Simulation summary

When the vacancy–magnesium complex (VO–MgZn) in InGaZnO4 in P2/m (with an ordered cation distribution, O site with local environment 3 In + 1 Zn, mean neighbour distance 2.12 Å, net spin moment 1 μB when the charge is +1 and 0 μB when it is 0, in a metastable geometry when it is 0) is calculated with HISS + one-dimensional multiphonon theory with HSE06 coupling (remark: one charge is never the lowest (negative U); the pair isn't bound at some charges; near or past the s-wave limit, so it only shows fast capture; such values missed their lab check badly, and real capture can be far faster), the direct multiphonon-emission cross section for conduction-band electron capture at 300 K, q = +1 is 2.8e-12 cm².
We ran DD-r²SCAN + one-dimensional multiphonon theory with HSE06 coupling on a ruthenium interstitial (Ru(i)) in baddeleyite-type HfO2 (total magnetization (μB): 1 for q = +3, 2 for q = +2) (remark: a lower electronic state was found; the spin is unsure; the host also self-traps holes; the repulsion is overstated; depends on where the coupling is taken; such values missed their lab check badly, and real capture can be far faster) and found that its hole capture cross-section σ_p at 300 K via direct multiphonon emission, defect charge q = +2 before capture is 1.3e-22 cm².
When sulfur at the nitrogen position (SN) in β-Si3N4 in P6_3/m (3-coordinate N site, mean N–Si bond length 1.73 Å, spin-only moments 0 μB (charge +1) and 1 μB (charge 0)) is calculated with r²SCAN + one-dimensional multiphonon theory with HSE06 coupling (remark: one charge is never the lowest (negative U); one vibration describes it poorly; from an extrapolated curve; near or past the s-wave limit, so it only shows fast capture; such values missed their lab check badly, and real capture can be far faster), the direct multiphonon-emission cross section for conduction-band electron capture at 300 K, q = +1 is 1e-13 cm².
When B on Ga's site next to a vacancy of Ga in wurtzite GaN in P63mc (net spin 1 μB at charge +2 and 0 μB at charge +1, in a metastable form at charge +1) is calculated with HSE06 + one-dimensional multiphonon theory (remark: the same atoms are lower as another defect; the spin is unsure; may be a broken-symmetry spin state; the carrier changes its orbital on the way; such values missed their lab check badly, and real capture can be far faster), the hole capture cross-section σ_p at 300 K via direct multiphonon emission, defect charge q = +1 before capture is 4.7e-18 cm², the hole capture cross-section σ_p at 150 K via direct multiphonon emission, defect charge q = +1 before capture is 1.2e-18 cm², the hole capture cross-section σ_p at 450 K via direct multiphonon emission, defect charge q = +1 before capture is 8e-18 cm², the hole capture coefficient C_p at 300 K by direct multiphonon capture, initial charge state +1 is 4.7e-11 cm³/s and the E_a of the hole-capture cross-section σ_p(T) around 300 K (initial charge state q = +1) is 0.04 eV.
We ran r²SCAN + one-dimensional multiphonon theory with HSE06 coupling on a nitrogen interstitial (N(i)) in 4H-SiC (total magnetization (μB): 1 for q = +2, 0 for q = +1) (remark: one charge would lose its carrier to a band; such values missed their lab check badly, and real capture can be far faster) and found that its hole capture cross-section σ_p at 300 K via direct multiphonon emission, defect charge q = +1 before capture is 3.4e-21 cm².
When Ga on Si's site next to a vacancy of Si in diamond cubic Si in Fd-3m (net spin 1 μB at charge 0 and 2 μB at charge -1) is calculated with r²SCAN + one-dimensional multiphonon theory with HSE06 coupling (remark: the spin is unsure; the carrier changes its orbital on the way; such values missed their lab check badly, and real capture can be far faster), the direct multiphonon-emission cross section for conduction-band electron capture at 300 K, q = 0 is 5.5e-16 cm².